Computed values

RbLiCdSe2 (space group I-4m2)
functional: DFT (LDA)
ΔHf: -1.05 eV/atom

MgZnGe2As4 (space group Pc)
functional: DFT-HSE06
average volume per atom: 23.8 A^3/atom